Calculated properties

- monoclinic gallium oxide, Fe atom occupying a Ga lattice site (Fe_{Ga}), charge +1, spin 2, on the Ga site with 6 O at a mean 2.00 Å, about C1 symmetry, nucleus: O with 3 Ga at 1.90 to 2.18 Å and 1 Fe at 1.91 Å, 1.91 Å from the atom with the most spin: r²SCAN on HSE06 geometries (remark: the ground state is unsure) nuclear quadrupole coupling constant of ¹⁷O -3.49 MHz, ∫(ρ↑ − ρ↓) dV over the atom's Voronoi cell -0.006 electrons
- periclase (magnesium oxide), C atom occupying an O lattice site (C_{O}), charge +2, spin 1, about C2v symmetry, nucleus: O with 6 Mg at 2.09 to 2.16 Å, 2.78 Å from the atom with the most spin, mean of 4 alike: HSE06 hybrid DFT (remark: this charge is never the stable one; the sign means little, as η is near 1) nuclear quadrupole coupling constant of ¹⁷O 0.96 MHz, quadrupolar asymmetry parameter ηQ 0.92
- m-hafnium oxide, missing O atom (v_{O}), charge +1, spin 1/2, on the O site with 3 Hf at a mean 2.08 Å, about C1 symmetry, nucleus: O with 4 Hf at 2.11 to 2.31 Å, 4.41 Å from the atom with the most spin: r²SCAN on HSE06 geometries nuclear quadrupole coupling constant of ¹⁷O -0.85 MHz, ∫(ρ↑ − ρ↓) dV over the atom's Voronoi cell 0.066 electrons
- hafnon (hafnium silicate), missing O atom (v_{O}), charge +1, spin 1/2, about Cs symmetry, nucleus: O with 1 Si at 1.63 Å and 2 Hf at 2.14 to 2.22 Å, 3.47 Å from the atom with the most spin, mean of 2 alike: r²SCAN on HSE06 geometries (remark: this charge is never the stable one) nuclear quadrupole coupling constant of ¹⁷O -2.31 MHz, ∫(ρ↑ − ρ↓) dV over the atom's Voronoi cell 0.027 electrons
- low quartz (silica), interstitial Pt atom (Ptᵢ), charge +1, spin 1/2, about C2 symmetry, nucleus: O with 2 Si at 1.61 to 1.62 Å, 3.28 Å from the atom with the most spin, mean of 2 alike: r²SCAN on HSE06 geometries nuclear quadrupole coupling constant of ¹⁷O -5.32 MHz, ∫(ρ↑ − ρ↓) dV over the atom's Voronoi cell 0.002 electrons
- alpha-alumina, pair made of a missing O atom and a Mg atom occupying an Al lattice site (v_{O}–Mg_{Al}), charge 0, spin 1/2, about C1 symmetry, nucleus: O with 4 Al at 1.88 to 1.96 Å, 4.2 Å from the atom with the most spin: r²SCAN on HSE06 geometries nuclear quadrupole coupling constant of ¹⁷O 2.68 MHz, ∫(ρ↑ − ρ↓) dV over the atom's Voronoi cell 0.040 electrons
- monoclinic zirconia [P2₁/c], Si atom occupying a Zr lattice site (Si_{Zr}), charge +1, spin 1/2, about C1 symmetry, nucleus: O with 1 Si at 1.62 Å and 2 Zr at 2.17 to 2.19 Å, 2.73 Å from the atom with the most spin: r²SCAN on HSE06 geometries nuclear quadrupole coupling constant of ¹⁷O -2.55 MHz, ∫(ρ↑ − ρ↓) dV over the atom's Voronoi cell 0.018 electrons
- bixbyite In2O3 [Ia-3], Zn on In's site next to a vacancy of In, charge -1, spin 1/2, on the In site with 6 O at a mean 2.18 Å and the In site with 6 O at a mean 2.19 Å, about C1 symmetry, nucleus: O with 1 Zn at 2.13 Å and 3 In at 2.17 to 2.20 Å, 2.88 Å from the atom with the most spin: PBEsol on HSE06 geometries (remark: the sign means little, as η is near 1) nuclear quadrupole coupling constant of ¹⁷O 0.80 MHz
- hexagonal lanthanum oxide, pair made of an interstitial H atom and a missing O atom (Hᵢ–v_{O}), charge -2, spin 3/2, on the O site with 4 La at a mean 2.39 Å, about C3v symmetry, nucleus: O with 4 La at 2.34 to 2.44 Å, 4.62 Å from the atom with the most spin, mean of 3 alike: r²SCAN on HSE06 geometries (remark: the ground state is unsure) nuclear quadrupole coupling constant of ¹⁷O -0.59 MHz, ∫(ρ↑ − ρ↓) dV over the atom's Voronoi cell 0.029 electrons
- anatase titanium dioxide, Cu atom occupying a Ti lattice site (Cu_{Ti}), charge +2, spin 5/2, about Cs symmetry, nucleus: O with 2 Ti at 1.92 to 1.94 Å and 1 Cu at 1.93 Å, 1.93 Å from the atom with the most spin: r²SCAN on HSE06 geometries (remark: a lower, rearranged state exists) nuclear quadrupole coupling constant of ¹⁷O -4.12 MHz, ∫(ρ↑ − ρ↓) dV over the atom's Voronoi cell 0.144 electrons
- InGaZnO4 [P2/m], interstitial O, Ga and Zn ordered in rows, charge +1, spin 1/2, about Cs symmetry, nucleus: O with 1 Zn at 2.00 Å and 3 In at 2.15 to 2.18 Å, 3.8 Å from the atom with the most spin, mean of 2 alike: r²SCAN on HSE06 geometries (remark: the state is in doubt) nuclear quadrupole coupling constant of ¹⁷O 0.89 MHz, ∫(ρ↑ − ρ↓) dV over the atom's Voronoi cell 0.040 electrons